Calculated properties

Q: What does r2SCAN meta-GGA give for Si on Ga's site with added H near the interface of pseudomorphic Al0.25Ga0.75N on GaN(0001) (4.2 Å into the Al0.25Ga0.75N from interface 1, the Ga face, (0001), of GaN against Al0.25Ga0.75N) (remark: one site in one model; the passivant doesn't stay bonded at the defect; its depth differs with its charge; not checked against measurements)?
A: The binding energy (positive if bound) relative to interstitial H 5.0 Å into the Al0.25Ga0.75N (Fermi level at the VBM of GaN) is -0.13 eV and the binding energy (positive if bound) relative to interstitial H 5.0 Å into the Al0.25Ga0.75N (Fermi level at mid-gap of GaN) is -0.13 eV.